Computed values

With DFT-PBEsol, we obtain for MgZn4Se3Te2 (R3m) (-2% biaxial strain in the (0001) plane) a lowest optical phonon at the zone centre (negative if imaginary) of 23.97 cm⁻¹.

With DFT-r2SCAN, we obtain for SrPbSe2 (P4/mmm) a lowest optical phonon at the zone centre (negative if imaginary) of 14.13 cm⁻¹.

Calculations on N<sub>3</sub>Y<sub>2</sub>Zr (P-3m1) (P = 12 GPa) with DFT-PBEsol yield a lowest optical phonon at the zone centre (negative if imaginary) of 151.0 cm⁻¹.

Calculations on strontium hafnate (SrHfO<sub>3</sub>) (Cmcm) with DFT-PBEsol yield a lowest optical phonon at the zone centre (negative if imaginary) of 56.65 cm⁻¹, a mean electronic relative permittivity of 4.428 and a long-wavelength refractive index (mean over directions) of 2.104.

Calculations on Pb2H2O2ClBr (P3m1) with DFT-PBEsol yield a lowest optical phonon at the zone centre (negative if imaginary) of 29.50 cm⁻¹, a mean electronic relative permittivity of 4.792, a long-wavelength refractive index (mean over directions) of 2.189 and a birefringence (extraordinary less ordinary index) of 0.097.

With PET-OMAD-S (machine-learned potential), we obtain for BeAg2GeS4 (I-42m) (on the lattice of BeAg2SnS4) a lowest optical phonon at the zone centre (negative if imaginary) of 57.77 cm⁻¹.

Calculations on C49 titanium disilicide (Cmcm) ((100)-plane biaxial strain: +1%) with DFT-HSE06 yield a lowest optical phonon at the zone centre (negative if imaginary) of 199.2 cm⁻¹.

With HSE06+D3, we obtain for XeF2 (I4/mmm) a lowest optical phonon at the zone centre (negative if imaginary) of 101.2 cm⁻¹.

Calculations on AlCu<sub>2</sub>Sc (Fm-3m) with PET-OMat-S (machine-learned potential) yield a lowest optical phonon at the zone centre (negative if imaginary) of 119.0 cm⁻¹.

With HSE12s, we obtain for CCaNi (P4<sub>2</sub>/mmc) a lowest optical phonon at the zone centre (negative if imaginary) of 101.0 cm⁻¹.

With DFT-PBEsol, we obtain for α-zinc pyrovanadate (under uniaxial strain of -1% in the [001] direction) a lowest optical phonon at the zone centre (negative if imaginary) of 71.22 cm⁻¹, a mean electronic relative permittivity of 4.482 and a long-wavelength refractive index (mean over directions) of 2.117.

With PET-OMat-S (machine-learned potential), we obtain for AsCaMg<sub>2</sub>P (P3m1) a lowest optical phonon at the zone centre (negative if imaginary) of 129.8 cm⁻¹, a mean lattice thermal conductivity at 300 K of 4.625 W/(m K), a lattice thermal conductivity across the c axis at 300 K of 5.002 W/(m K), a lattice thermal conductivity along the c axis at 300 K of 3.870 W/(m K) and a mean lattice thermal conductivity at 300 K with a single isotope of each element of 4.681 W/(m K).